We ran r²SCAN on Ba₂ZnIn₃Al₄ (space group #115) and found that its ⟨ε2^inter⟩ (800–2500 nm) is 24.